When In2BNP2 (space group Cm, No. 8) is calculated with DFT-PBEsol, the mean distance from the In site to its first shell of neighbours is 2.197 Å. We ran DFT (r2SCAN) on In4N3P (space group Pm, No. 6) and found that its mean distance from the In site to its first shell of neighbours is 2.205 Å. When In3BN2As2 (space group Cm, No. 8) is calculated with DFT (r2SCAN), the mean distance from the In site to its first shell of neighbours is 2.223 Å. When In7AlN4P4 (space group P3m1) is calculated with DFT (r2SCAN) (remark: doubtful: the result may have an error that comes from the set-up or the analysis), the mean distance from the In site to its first shell of neighbours is 2.335 Å. When In3Ag2Ir (space group P2/m, No. 10) is calculated with DFT (r2SCAN), the mean distance from the In site to its first shell of neighbours is 3.007 Å.